Simulation summary

When a surface Ru atom (bonded to H and 9 Ru; 1.2 Å below the adsorbate-free surface's top heavy atom; one of 2 alike) beside intact adsorbed HfCp(NMe2)3 on Ru(0001), with a quarter layer of O in hcp hollows (2×2) (coverage 0.99 per nm²) is calculated with RPBE ΔSCF on r2SCAN+rVV10 geometries (remark: its lab check passed, but had no case like this), the core-level Ru 3d5/2 binding energy (from the Fermi level, calibrated to one measured line) is 279.59 eV and the core-level Ru 3d5/2 binding-energy shift (relative to the substrate's own line) is -0.41 eV.
We ran r2SCAN ΔSCF on r2SCAN+rVV10 geometries on a surface Ru atom (bonded to 6 Al and 4 Ru, and to C and O of the adsorbate; 0.1 Å above the adsorbate-free surface's top heavy atom) beside intact adsorbed EtCOOH on bare RuAl(110) surface (coverage 1.00 per nm²) (remark: its lab check passed, but had no case like this; its calibration, in a metal, may not carry over) and found that its core-level Ru 3d5/2 binding energy (from the Fermi level, calibrated to one measured line) is 279.15 eV.